Calculated properties

* H3SI (R3m): r2SCAN+D4 volume per atom 18 Å^3/atom
* ThIrB4 (#139): r2SCAN volume per atom 11 Å^3/atom
* ordoñezite (zinc antimonate): r2SCAN, averaged at 300 K average hole effective mass 1.63 m₀
* Eu2SnCl6 (P-62m): r2SCAN+rVV10 volume per atom 24 Å^3/atom
* LiCeNF2 (#63): r2SCAN+rVV10 formation energy per atom -3.0 eV per atom
* LaMgSnH (P-6m2): r2SCAN calculated bandgap energy 0.5 eV
* NaGeIO6 (P312): r2SCAN volume per atom 12 Å^3/atom
* W(NH3)O3 (#1): r2SCAN+rVV10 formation energy per atom -1.4 eV per atom
* Rb2SbSiF9 (#160): r2SCAN formation energy per atom -3.1 eV per atom
* CdSnF4 (Aem2): r2SCAN+rVV10, an upper bound energy gain from the polar distortion 36.7 meV/atom, polarisation switching energy barrier Eb 36.7 meV/atom
* CsLuCdTe3 (#63): r2SCAN+rVV10 with independent particles and r2SCAN+rVV10's gap, where absorption reaches 1 per μm (remark: by direct transitions alone, 0.40 eV above the indirect gap) photon energy at which the absorption coefficient reaches 1 μm⁻¹ 2.22 eV
* SrAlTcO6 (F-43m): r2SCAN ρ 4.82 g/cm^3, E_coh per atom 5.49 eV per atom